Calculated properties

uncharged 180° domain wall in an NbOI2-type monolayer of NbOFCl (Cl and F on alternate bridges, with the metals paired across Cl), started between two pairs of chains, two walls per 4 cells
functional: DFT (PBEsol)
remark: not checked against measurements; the wall may be at a saddle, and functionals differ widely
domain-wall energy per unit length (negative when stripes are favoured): -2.01 meV/Å
domain wall thickness from the maximum gradient between adjacent rows: 3.1 Å
maximum polar displacement between domain walls normalized to the single-domain value: 1.07

TiB2 in P6/mmm, mode I cleavage on (10-11), AlB2 prototype, cleavage between planes spaced 1.36 Å, both surfaces ending in B
functional: r2SCAN meta-GGA
rigid decohesion energy at an opening of 0.15 Å: 0.270 J/m^2
rigid decohesion energy at an opening of 0.3 Å: 0.902 J/m^2
rigid decohesion energy at an opening of 0.45 Å: 1.700 J/m^2
rigid decohesion energy at an opening of 0.52 Å: 2.094 J/m^2
rigid decohesion energy at an opening of 0.6 Å: 2.543 J/m^2
rigid decohesion energy at an opening of 0.8 Å: 3.607 J/m^2

the gas-phase ligand exchange TiBr4 + Ga(CH3)3 → Ti(CH3)Br3 + Ga(CH3)2Br
functional: PW6B95-D3(BJ)//ωB97X-D3(BJ)
remark: not checked against measurements
Δ_rH(298 K): -0.8 kJ mol⁻¹

rocksalt MgO, complex formed by a fluorine substitutional on oxygen and a boron substitutional on magnesium, net charge -1, C1 with pseudo-Cs symmetry
functional: r2SCAN meta-GGA
bond length r(B–O) in the defect centre: 1.418 Å
mean separation of the defect's fluorine atom from 2 neighbouring magnesium atoms: 1.901 Å
net spin magnetic moment: 1 μB

the aqueous reaction H2O2 + Si(OH)3(Si(SiH3)3) → H2O + Si(OH)3(OSi(SiH3)3), undissociated molecules at 1 mol/L in pure water, no explicit solvent
functional: LC-ωPBE-D3(BJ)/SMD//B3LYP-D4
remark: checked against only a few measurements
Δ_rG(25 °C): -496.0 kJ mol⁻¹

c-In2O3, complex formed by a nitrogen substitutional on oxygen and a gallium substitutional on indium, charge 0, spin 1/2, on the In site with 6 O at a mean 2.19 Å, about C1 symmetry, nucleus: O with 3 In at 2.10 to 2.20 Å and 1 Ga at 2.25 Å, 2.69 Å from the atom with the most spin
functional: HSE06 hybrid DFT
oxygen-17 hyperfine interaction tensor eigenvalue closest to zero: -11.4 MHz
oxygen-17 hyperfine interaction tensor eigenvalue with the middle absolute value: -12.2 MHz
¹⁷O principal hyperfine coupling constant (largest in magnitude): -49.6 MHz
A_iso^core(¹⁷O): 10.3 MHz

Si(100)-(2×1) with coadsorbed NH2 and H (one pair per dimer, all NH2 along one edge of the dimer row), band of the Hf-N stretch of NH bonded to Hf and Si (one mode per cell) at the reacting site after the step N-H* + HfCl4 → N-HfCl3* + HCl, 1.2 nm² surface cell
functional: r²SCAN+rVV10
remark: the product may have lower forms
average length of the stretching bonds: 2.000 Å
Cartesian force constant of the bonded pair projected onto the bond axis: 17.6 eV/Å²
assigned motion's contribution to the vibrational band: 72 %

4H-SiC, aluminum substitutional on carbon, Al_C(h) in 4H, charge state +3, 2 unpaired e⁻, off-center, interstitial–vacancy-pair-like, phonon scattering by free carriers omitted, N = 1×10^20 cm^-3, orientationally averaged
functional: PBEsol (partly with r²SCAN force constants) + T-matrix and Boltzmann transport
remark: the same calculation in r2SCAN missed its lab check on dopants that give free carriers; the defect's scattering is probably a little low; leaves out scattering by the defect's spin or reorientation; from a small supercell, whose images affect the defect strongly
lattice thermal conductivity (LTC) at T = 200 K: 186 W/m-K
lattice thermal conductivity (LTC) at T = 400 K: 92.9 W/m-K
lattice thermal conductivity (LTC) at T = 600 K: 67.2 W/m-K

Si-O bond of Si(OH)2-O in the Si(OH)2O(SiH2O)3 ring broken by aqueous HF, as a cluster model of SiO2, associative attack at 1 molar etchant, with 3 more water molecules included explicitly
functional: ωB97M-V/SMD//B3LYP-D4
remark: this method missed its lab check
Gibbs free energy of the fourth transition state (Si-O bond cleavage) relative to the separated reactants at 25 °C: 43.8 kJ mol⁻¹

gaseous SiHF2Br, name: bromodifluorosilane
functional: G0W0@ωB97X-D3(BJ)//ωB97X-D3(BJ)
ionization energy of occupied level 1, counted from the highest, degenerate levels grouped: 11.8 eV
ionization energy of occupied level 2, counted from the highest, degenerate levels grouped: 11.9 eV
ionization energy of occupied level 3, counted from the highest, degenerate levels grouped: 13.4 eV
ionization energy of occupied level 4, counted from the highest, degenerate levels grouped: 15.4 eV
ionization energy of occupied level 5, counted from the highest, degenerate levels grouped: 16.1 eV
ionization energy of occupied level 6, counted from the highest, degenerate levels grouped: 16.4 eV

amorphous oxide with a metal composition of In:Ga:Zn = 2:3:1, Zn atom (neighbours O at 2.02, 2.06, 2.08 and 2.18 Å; H at 1.69 Å; nearest metal In at 3.21 Å; 1.69 Å from the defect) at an O vacancy holding one H (charge -1; as H on metal; the missing O was bonded to 1 In, 1 Ga and 1 Zn; nearest metals In at 1.8 Å, Zn at 2.1 Å, Ga at 2.3 Å, In at 3.2 Å and In at 3.3 Å)
functional: r2SCAN meta-GGA
remark: not checked against measurements; a learned potential made the glass; it may ionize in a larger cell; metals trap two of the electrons, and in HSE06 such forms are almost never as stable as charge +1; includes a lasting rearrangement of the glass; without the cell's charged background, about 0.2 eV higher per unit of positive charge; with the core hole its sign may differ
Zn 1s binding energy shift in the initial-state approximation, relative to the Zn mean in the pristine film: -0.14 eV
initial-state contribution to the Zn 1s binding energy shift, referenced to the same atom with no defect present: 0.04 eV

reaction Rh(CH2CHCHCH2)(Cp)* → Rh(CH2CHCHCH2)* + (Cp)* on Rh(111) precovered with 1.9 (Cp) per nm², supercell area of 1.57 nm²
functional: RPBE//rev-vdW-DF2
remark: an adsorbate's ring lies on the surface, and has nearly left its metal; an adsorbed state may be short-lived; no saddle, as the path falls straight to the products; the reactant is unbound in this method, so this means little; the top lies below the separated reactants or products
energy of the highest point on the proposed path relative to the adsorbed reactant: -0.08 eV

gaseous CoCp(thf), name: (cyclopentadienyl)(tetrahydrofuran)cobalt
functional: G0W0@ωB97X-D3(BJ)//ωB97X-D3(BJ)
remark: not checked against measurements
ionization energy of occupied level 31, counted from the highest, degenerate levels grouped: 32.8 eV

third transition state in the aqueous cleavage of the Si-O bond of Si(OSiH3)3-OSiH3 (a cluster model of SiO2) by HF with HCl, 3 further explicit waters, etchant at 1 mol/L, its parts already together, associative path; at this point: Si-O breaks
functional: B3LYP-D4/C-PCM
interatomic distance r(Si-O) for the bond to the departing group: 2.191 Å
magnitude of the unstable-mode frequency: 80 1/cm

splitting of surface-bound HCHO into surface-bound CH2 and one O adatom on Ru(0001) with C6H5C2H5 preadsorbed at an areal density of 1.3 nm⁻², 1.59 nm² cell, PhEt: ethylbenzene
functional: r²SCAN+rVV10//rev-vdW-DF2
remark: the same calculation in rev-vdW-DF2 missed its lab check on clean surfaces' barriers
forward activation barrier from the adsorbed reactant: 1.11 eV
reverse barrier height, E_b,rev, from products at infinite separation on the surface: 2.26 eV

reaction Mo((CH3)3CN)2(N(CH3)2)2* → Mo((CH3)3CN)(N(CH3)2)2* + (CH3)3CN* on Si-terminated tetragonal MoSi2(112) precovered with 19.4 Mo per nm², supercell area of 1.65 nm²
functional: optB88-vdW//rev-vdW-DF2
remark: the same calculation in rev-vdW-DF2 missed its lab check on clean surfaces' barriers; only an estimate, as no saddle converged
apparent activation energy relative to the gas-phase reactant: -5.80 eV